{"formula": "bare Ta(110)", "case": "surface Ta atom (bonded to H and 10 Ta; level with the adsorbate-free surface's top heavy atom; one of 2 alike) beside reacted EtOH (split into C2H5O (on Ta) and H (on Ta)), coverage 0.81 per nm²", "xc": "r2SCAN on r2SCAN+rVV10 geometries", "remark": "other products may be lower", "Bader charge on Ta in the ground state [e]": 0.06, "Ta Bader charge (core-hole state, incl. hole charge) [e]": -0.63}
{"formula": "reaction NH3* → NH2* + H* on Ru(0001) precovered with 1.9 chd per nm²", "case": "1.59 nm² cell, chd: 1,3-cyclohexadiene", "xc": "rev-vdW-DF2", "remark": "this method missed its lab check on clean surfaces' barriers; the clean surface's cell may differ in width", "ΔE_a,app (covered − clean), with gas-phase reference states [eV]": 0.18}
{"formula": "gas-phase reaction SiF(OH)3 → SiF(OH)2 + OH", "xc": "a collision-limit estimate on ωB97M(2)//PBE0-D3(BJ)", "remark": "not checked against measurements", "upper-limit estimate of log10(k_∞ / s⁻¹) at T = 200 °C": -45.0, "upper-limit estimate of log10(k_∞ / s⁻¹) at T = 300 °C": -33.9, "upper-limit estimate of log10(k_∞ / s⁻¹) at T = 400 °C": -26.2}
{"formula": "MgIn₃", "sg": "Pm3̄m, no. 221", "case": "(110)-oriented single crystal, current direction [001], completely diffuse boundary scattering at the surfaces", "xc": "r2SCAN + a Boltzmann size-effect model", "remark": "not checked against measurements; its bulk resistivity comes from a calculation that missed its lab check", "thin-film resistivity at 295 K and 5 nm thickness [μΩ·cm]": 17.9, "thin-film resistivity at 295 K and 10 nm thickness [μΩ·cm]": 13.1, "thin-film resistivity at 295 K and 20 nm thickness [μΩ·cm]": 10.4}
{"formula": "wurtzite GaN with 8.33% Ca and 8.33% Ge on the cation sublattice", "case": "zero stress, one Ga₄₀Ca₄Ge₄N₄₈ special quasirandom structure (SQS)", "xc": "r²SCAN", "remark": "not checked against measurements", "static dielectric constant perpendicular to c at fixed strain": 10.15, "c-axis static dielectric constant, strain-clamped": 11.18}
{"formula": "a rearranged form of bare β-Ga2O3(010), after replacing 5.1 O per nm² by S", "case": "1.37 nm² cell", "xc": "RPBE//r2SCAN+rVV10", "shift of the vacuum level from the unmodified surface, relative to the potential deep in the slab [eV]": 0.16}
{"formula": "cluster of 5 Mn atoms on the bare monoclinic HfO₂(1̄11) surface", "case": "best structure from the search, no reaction with the substrate", "xc": "rev-vdW-DF2", "remark": "the same calculation in r2SCAN+rVV10 missed its lab check; a cluster changed between flat and heaped in this method; its magnetic state differs between methods", "average binding energy per atom of the supported cluster, free-atom reference (positive = bound) [eV]": 2.23, "ΔE of fission into supported clusters of size 3 and 2 [eV]": 2.53}
{"formula": "a-In–Ga–Zn–O with cation ratio In:Ga:Zn = 1:4:1", "case": "O atom (bonded to 3 Ga; 2.63 Å from the defect) at an O vacancy holding one H (charge +1; as H on metal; the missing O was bonded to 3 Ga; nearest metals Ga at 1.8 Å, Ga at 2.0 Å, Ga at 2.1 Å, Ga at 2.8 Å and Ga at 3.4 Å)", "xc": "r²SCAN", "remark": "not checked against measurements; a learned potential made the glass; without the cell's charged background, about 0.2 eV higher per unit of positive charge; with the core hole its sign may differ", "O 1s XPS binding energy shift (initial-state approximation) referenced to the mean of all O sites in the defect-free film [eV]": 0.83, "initial-state ΔBE(O 1s) vs. the same atom without the defect [eV]": 0.33}
{"formula": "gas-phase reaction Mo(CO)5 + C6H5OH → MoH(OC6H5)(CO)5", "case": "second reactant: a molecular model of a phenolic hydroxyl; surface modeled: an oxidised carbon mask, or a resist", "xc": "r2SCAN-D4//ωB97X-D3(BJ)", "remark": "not checked against measurements", "enthalpic barrier at 298 K from infinitely separated reactants along the singlet reaction path [kJ mol⁻¹]": 75.3}
{"formula": "Hf₀.₅Zr₀.₅O₂ in the tetragonal P42/nmc phase with 3.12% lanthanum and 3.12% tantalum substitution on the cation sublattice", "case": "zero stress, one Hf₁₅Zr₁₅LaTaO₆₄ special quasirandom structure (SQS)", "xc": "GGA-PBEsol", "remark": "not checked against measurements", "mean electronic dielectric constant": 5.39}
{"formula": "tungsten disilicide", "sg": "I4/mmm, no. 139", "case": "Ru substituting for W (Ru_W)", "xc": "RPBE on r2SCAN geometries", "remark": "not checked against measurements; may not be converged with the cell's size", "E_sol(Ru), μ_Ru = E_bulk(Ru), μ_W = E_bulk(W) [eV]": 0.37}
{"formula": "silicon", "sg": "Fd3̄m, no. 227", "case": "periodically ordered alloy containing 1 Al_Si per 16 Si lattice sites, neutral Si₁₅Al supercell, space group F4̄3m, (111)[112̄] shear, all other stress components relaxed", "xc": "RPBE", "true stress in shear at 1.4% strain [GPa]": 0.50, "true stress in shear at 3.5% strain [GPa]": 1.25, "true stress in shear at 7% strain [GPa]": 2.55, "true stress in shear at 10.5% strain [GPa]": 3.81, "true stress in shear at 14% strain [GPa]": 4.95, "true stress in shear at 17.5% strain [GPa]": 5.83}
{"formula": "an isolated pair of neutral W and Os atoms", "case": "lowest electronic state found, relative to the separate atoms", "xc": "scalar-relativistic LDA", "remark": "not checked against measurements", "interatomic potential energy U(r) at r = 0.45 Å [eV]": 7400.0, "interatomic potential energy U(r) at r = 0.5 Å [eV]": 5200.1, "interatomic potential energy U(r) at r = 0.6 Å [eV]": 2618.9, "interatomic potential energy U(r) at r = 0.7 Å [eV]": 1416.2, "interatomic potential energy U(r) at r = 0.8 Å [eV]": 799.2, "interatomic potential energy U(r) at r = 0.9 Å [eV]": 461.8}
{"formula": "copper", "sg": "Fm3̄m, no. 225", "case": "pair of substitutional magnesium (replacing copper) and interstitial nitrogen atoms, 108-site supercell, pair separation 2.00 Å, 4 common host neighbors, N coordinated by 5 Cu", "xc": "r²SCAN", "d_min(N-Cu) [Å]": 1.89}
{"formula": "gaseous Mo(MeCp)(CO)2(NO)", "case": "name: dicarbonyl(methylcyclopentadienyl)(nitrosyl)molybdenum", "xc": "ωB97M-V without VV10//ωB97X-D3(BJ)", "remark": "not checked against measurements", "isotropic static electronic polarizability [Å³]": 22.3}
{"formula": "polar orthorhombic (Pca21) HfO₂ with Si on 6.25% of the cation sites", "case": "(111) film, -1% biaxial strain, one Hf₃₀Si₂O₆₄ SQS", "xc": "LDA", "remark": "not checked against measurements", "tr(ε^S)/3 (static, relative)": 22.2, "through-thickness static dielectric constant at fixed strain": 22.3, "mean electronic dielectric constant": 5.06, "ε_aa(0) at fixed strain, a being the long axis": 18.5, "b-axis static k value at fixed strain": 24.3, "static dielectric constant parallel to the polarization axis c at constant strain": 23.8}
{"formula": "bare Mo(110)", "case": "reaction Zr(NMe2)4 → Zr(NMe2)3* + NMe2* (Zr(NMe2)4 = tetrakis(dimethylamido)zirconium), 1.12 nm² cell, gas at 10 Pa", "xc": "transition-state theory on rev-vdW-DF2//r2SCAN+rVV10", "remark": "this method missed its lab check on sticking probabilities; a higher saddle may lie on the way; crowded by its periodic images; the product can fall back, so it assumes a further step that takes 1 s", "log10 of the net rate per site in s⁻¹ at 150 °C, ignoring competing reactions": 2.7, "log10 of the net rate per site in s⁻¹ at 250 °C, ignoring competing reactions": 2.3, "log10 of the net rate per site in s⁻¹ at 350 °C, ignoring competing reactions": 2.1, "log10 of the net rate per site in s⁻¹ at 450 °C, ignoring competing reactions": 2.0}
{"formula": "Σ67 (337)[11̄0] symmetrical tilt boundary in face-centered cubic aluminum", "xc": "GGA-PBEsol", "remark": "not checked against measurements; a lower structure may exist; the work of separation may be too high; may depend on the cell's size", "work of separation, W_sep [J m-2]": 1.85}
{"formula": "amorphous In-Ga oxide (In:Ga = 3:1)", "case": "Ga atom (bonded to 4 O; 3.74 Å from the defect) at interstitial H (charge +1; as a hydroxyl; nearest metals In at 2.5 Å, In at 2.7 Å, In at 2.7 Å, In at 2.9 Å and In at 3.2 Å)", "xc": "r²SCAN", "remark": "such values missed their lab check; a learned potential made the glass", "⁷¹Ga quadrupolar coupling constant C_Q [MHz]": 16.4, "EFG tensor asymmetry": 0.77}
{"formula": "gas-phase reaction GeBr4 + HF → GeFBr3 + HBr", "xc": "PBE0-D3(BJ)", "remark": "not checked against measurements; the barrier from the reactants' complex may be much higher", "ΔH‡ (298 K), one step, relative to separated reactants [kJ mol⁻¹]": 113.5, "activation entropy at 298 K and 1 bar for a single step, relative to separated reactants [J/(mol K)]": -128}
{"formula": "interstitial vanadium inside the layer in free-standing monolayer 2H-MoS2", "xc": "r2SCAN+rVV10", "remark": "the same atoms are lower as another defect; not checked against measurements", "formation energy of the neutral defect relative to bulk bcc V [eV]": 3.47}
{"formula": "cubic diamond (carbon)", "case": "migration of the Ni interstitial, path: the lowest for long-range travel, charge 0", "xc": "GGA-PBEsol", "remark": "the same calculation in r2SCAN missed its lab check", "pressure derivative of the migration barrier, dE_m/dP [Å³]": -1.4, "lowest slope of migration energy vs. tensile biaxial strain in the (001) plane among hop orientations [meV/%]": 64, "rate of change of the diffusion barrier with equibiaxial tensile strain in the (001) plane, highest value over orientations [meV/%]": 70, "(∂E_m/∂ε)_min over orientations, uniaxial stress along [110], tension positive [meV/%]": -108, "maximum strain derivative of the migration barrier over orientations, uniaxial stress along [110] (tensile strain positive) [meV/%]": 172}
{"formula": "rearranged form of bare β-Si3N4(0001), after replacing 2 N by 3 O at 2.0 places per nm²", "case": "surface area of 1.50 nm² per cell", "xc": "r2SCAN+rVV10", "remark": "a rebuilt layer, which a real surface needn't reach; from a provisional projection", "mean ICOHP per O–Si bond, added O with 2 Si neighbours [eV]": -8.64, "mean BO(O–Si) by ICOBI, added O bonded to 2 Si": 0.76}
{"formula": "cyclo-CCHCHCHCH_ads at the Al/Ni-terminated NiAl(110) surface", "xc": "RPBE//rev-vdW-DF2", "remark": "the same calculation in rev-vdW-DF2 missed its lab check", "energy of formation from CH₄(g) and H₂(g) [eV]": 7.61}
{"formula": "Ni3B", "sg": "Pnma", "case": "r2SCAN structure, axes c < a < b", "xc": "HSE06 + Boltzmann transport with a constant mean free path", "remark": "the same calculation in r2SCAN missed its lab check; a component's sign depends on the scattering that is assumed", "ordinary Hall coefficient R_0 at 295 K in a weak field parallel to a (negative for electron-like carriers) [×10⁻¹⁰ m³/C]": 0.136, "ordinary R_H (B ∥ b, B → 0, 295 K) [×10⁻¹⁰ m³/C]": -0.539, "low-field ordinary R_H (295 K, H ∥ c) [×10⁻¹⁰ m³/C]": -2.24, "directionally averaged low-field Hall coefficient R_0 at T = 295 K [×10⁻¹⁰ m³/C]": -0.880}
{"formula": "α-cristobalite SiO2(101) with 4.9 single silanols per nm²", "case": "Hf atom (in Cl3H2HfO3Ti; bonded to 3 O, and to 2 O of the surface) of the adsorbed product of the step Hf-O-H* + TiCl4 → Hf-O-TiCl3* + HCl (earlier: HfCl4 binds at O-H and loses Cl as HCl, then H2O replaces the grafted group's Cl with OH, releasing HCl (three times)), coverage 0.61 per nm²", "xc": "HSE06 ΔSCF on r2SCAN+rVV10 geometries", "remark": "not checked against measurements; the product may have lower forms; less sure for a transition metal in a compound", "ΔBE(Hf 4f7/2) vs. gas-phase HfCl₄ (reference Hf bonded to 4 Cl) [eV]": -1.07}
{"formula": "S substituting for Sc at the coincidence interface of Al3Sc(111) with two sheets of graphene", "case": "1 solute per 0.87 nm², 3:16 surface-cell coincidence, twist 30°, graphene strain 1.8% and 1.8%", "xc": "r2SCAN+rVV10", "remark": "not checked against measurements; an idealized interface, with no sites tried inside the graphene", "E_seg,FS (substitutional site in bulk Al₃Sc, solute on the Al₃Sc fracture surface, negative if favourable) [eV]": -2.14}
{"formula": "HfO₂ in the tetragonal P42/nmc structure with Y replacing 6.25% of the cations, charge-balanced by vacancies on 1.56% of the O sites", "case": "epitaxial constraint: polar phase (001), biaxial strain +1%, orientation of lowest energy for this phase, 1 SQS, Hf₃₀Y₂O₆₃", "xc": "LDA", "remark": "not checked against measurements; the tetragonal cell is distorted, and is tetragonal only on average", "mean electronic dielectric constant": 5.00}
{"formula": "C–Ca pair (neutral atoms, isolated)", "case": "CM-frame energies, classical scattering off the repulsive wall of the lowest electronic state found", "xc": "scalar-relativistic Hartree-Fock", "remark": "not checked against measurements", "transport cross section at 100 eV [Å²]": 2.02, "transport cross section at 300 eV [Å²]": 1.13, "transport cross section at 1000 eV [Å²]": 0.464, "transport cross section at 3000 eV [Å²]": 0.180}
{"formula": "polar orthorhombic (Pca21) Hf₀.₅Zr₀.₅O₂ with Ge on 6.25% of the cation sites", "case": "(111) film, -1% biaxial strain, one Hf₁₅Zr₁₅Ge₂O₆₄ SQS", "xc": "LDA", "remark": "not checked against measurements", "lattice parameter a [Å]": 5.197, "unit-cell parameter b [Å]": 4.952, "c [Å]": 4.981}
{"formula": "gaseous FeCpH⁻", "case": "quartet, anion of: (cyclopentadienyl)hydridoiron", "xc": "ωB97X-D3(BJ)", "shortest Fe–C bond length (central atom to ligand) [Å]": 2.246, "longest Fe(center)–C(ligand) distance [Å]": 2.414, "distance from the iron centre to a ligand hydrogen atom [Å]": 1.647, "angle between the Fe–Cp centroid vector and the Fe–H bond [deg]": 176}
{"formula": "non-crystalline Hf₂Si₂O₅N₂", "case": "reaction Hf-N + HF → Hf-F + H-N of one molecule with one Hf-N bond, one reaction site chosen for its low-lying saddle point, scissile bond 2.09 Å, target Hf with a first shell of 3 O and 3 N, leaving N with 1 Si and 2 Hf at 111° and 122° to the scissile bond", "xc": "PBE0-D3(BJ) on r2SCAN+rVV10 geometries", "remark": "a learned potential made the glass", "calculated Γ-point band gap of the cell before the molecule is introduced [eV]": 4.96}